DFT results

tetragonal (P4mm) PbTiO3(001) sandwiched between SrO-terminated SrRuO3(001) electrodes under short-circuit conditions, 17 cation planes thick, ending in TiO2, cubic perovskite SrRuO3 strained to fit the film, abrupt single-domain model, with Hf in place of all the outermost cations at its top interface, polarized away from the top interface, planes counted from the interface that the polarization points away from; r²SCAN+rVV10 (remark: not checked against measurements); PDOS of cation plane 13 at the Fermi level 0.056 per eV per cation; PDOS of cation plane 14 at the Fermi level 0.0022 per eV per cation; PDOS of cation plane 15 at the Fermi level 0.29 per eV per cation; PDOS of cation plane 16 at the Fermi level 0.0037 per eV per cation; PDOS of cation plane 17 at the Fermi level 0.18 per eV per cation
short-circuited TiN(001)/BaTiO3(001)/TiN(001) heterostructure with BaTiO3 in the tetragonal P4mm phase, 17 cation planes thick, ending in BaO, rock-salt TiN strained to fit the film, abrupt single-domain model, planes counted from the interface that the polarization points away from; r²SCAN+rVV10 (remark: not checked against measurements; the electrode is strained by up to 6.1%); PDOS of cation plane 13 at the Fermi level 0.0031 per eV per cation; PDOS of cation plane 14 at the Fermi level 0.28 per eV per cation; PDOS of cation plane 15 at the Fermi level 0.0042 per eV per cation; PDOS of cation plane 16 at the Fermi level 0.44 per eV per cation; PDOS of cation plane 17 at the Fermi level 0.020 per eV per cation